First-principles data

crystal; symmetry; system; theory; remark; result; experiment
orthorhombic ordered SnZr0.5Hf0.5O3; Pmm2, no. 25; -; LAK; -; average electron effective mass 0.35 m₀; -
CuAu-I-type GaAs0.5Sb0.5; -; +2.4% (001) biaxial strain, out-of-plane dimension fixed; PBE0; doubtful: the run may have ended in a false, metastable or unconverged electronic or spin state; calculated direct gap Eg,dir 0.379 eV; unstrained GaAs0.5Sb0.5 (alloy, F-43m): band gap = 0.81 eV
rhombohedral lithium aluminum tin oxide (LiAlSn2O6); R3, no. 146; -; rigid-ion Morse (force field); -; lowest ω_opt(Γ) (< 0 if imaginary) 164.4 cm^-1; -
SnAsSe3; -; 2D sheet, uniaxially strained in-plane by +1.2%, normal to a shortest lattice vector; DFT (PBEsol); -; "energy relative to the unstrained structure 0.313 meV atom⁻¹; 2D uniaxial stress σ (positive in tension) 0.224 N/m"; -
tetragonal hafnium tantalum carbide (Hf3TaC4); P4/mmm, no. 123; -; r2SCAN+SOC; doubtful: it includes the strain energy of another functional's geometry; E_f -1.06 eV per atom; -
trigonal indium scandium aluminum oxide (In2ScAlO4); P-3m1, no. 164; -; r2SCAN meta-GGA; doubtful; "G_VRH 73.47 GPa; aggregate Young's modulus Y (VRH) 187.5 GPa; C11 251.0 GPa; C12 91.68 GPa; C13 48.35 GPa; C33 386.9 GPa"; -
AlNbRu6; P4/mmm; +2.4% biaxial strain in the (001) plane; LAK; -; density of states within about 0.2 eV of the Fermi energy 1.299 states/eV per atom; -
monoclinic ordered ZnS0.5Se0.5; Cm, no. 8; -; r2SCAN meta-GGA; -; E_f -0.90 eV per atom; -
wurtzite indium mononitride; -; -2.4% (11-20) biaxial strain; DFT (PBEsol); -; perpendicular strain ε⊥ along the (11-20) normal 2.377 %; -
hexagonal intermetallic Mn3Co2Al3; P-6m2, no. 187; -; SevenNet-0 (machine-learned potential); without LO-TO splitting; ω_max(Γ) 352 cm^-1; -
WMo3S8; Imm2; -; GFN1-xTB (tight binding); doubtful: it relaxed to a cell whose proportions differ from the given one's by over 8%; average electron effective mass 0.83 m₀; -
rhombohedral chromium titanium nitride (Cr3TiN); R-3m, no. 166; -; DFT (PBE); doubtful; density of states within about 0.4 eV of the Fermi energy 1.152 states/eV per atom; -
rhombohedral CaZnSeTe; R3m, no. 160; -; DFT (PBE); -; hole effective mass (harmonic mean over directions) 0.419 m₀; -
cubic zinc manganese telluride (ZnMn2Te4); Fd-3m, no. 227; -; rev-vdW-DF2; -; calculated Eg 0.00 eV; -
hexagonal ordered Sn0.5Ge0.5; P63mc, no. 186; -; DFT-LDA; -; "G_VRH 32.92 GPa; aggregate Young's modulus Y (VRH) 82.71 GPa; C11 105.1 GPa; C12 37.29 GPa; C13 25.79 GPa; C33 121.0 GPa"; -
monoclinic RuNiGeSi; Pm, no. 6; -3% (001) biaxial strain, out-of-plane dimension fixed; DFT (PBE); -; "mean nearest-neighbour distance 2.337 angstrom; shortest Si nearest-neighbour distance 2.299 angstrom; longest Si bond length in the first coordination shell 2.628 angstrom"; -